{"compound": "SiC", "space_group": "P63mc", "system": "Cl on C's site at the C core of the Frank partial of vacancy type, 4H polytype, Burgers vector 1/4[0001], line along ⟨11-20⟩, fault plane (0001), lowest core structure found, one defect per 12.3 Å of line", "method": "HSE06 on r2SCAN geometries", "remark": "the same calculation in r2SCAN missed its lab check in Si", "binding energy to the dislocation (positive = attractive) at a Fermi level 0.74 eV above the VBM [eV]": 1.10, "binding energy to the dislocation (positive = attractive) at a Fermi level 2.27 eV above the VBM [eV]": 4.76}